First-principles data

## HfO2 [Pca21], N on O's site, in its lowest form at each charge
HSE06 results
remark: not checked against measurements
minimum eigenvalue of the elastic dipole tensor P(q = -1), electron chemical potential at the VBM (positive for a defect that expands the host): 0.6 eV
middle principal elastic dipole moment at charge -1, Fermi level at VBM (sign convention: positive expands the crystal): 5.2 eV
maximum eigenvalue of the elastic dipole tensor P$_{ij}$ for q = -1 and E$_{F}$ = E$_{VBM}$ (positive = expansive): 5.7 eV

## rutile SnO$_{2}$, C interstitial, in the lowest-lying minimum on its diffusion path
PBEsol results
remark: a rival form or path lies close; not checked against measurements
minimum eigenvalue of the elastic dipole tensor P(q = +4), electron chemical potential at the VBM (positive for a defect that expands the host): 1.8 eV
middle principal elastic dipole moment at charge +4, Fermi level at VBM (sign convention: positive expands the crystal): 3.2 eV
maximum eigenvalue of the elastic dipole tensor P$_{ij}$ for q = +4 and E$_{F}$ = E$_{VBM}$ (positive = expansive): 20.2 eV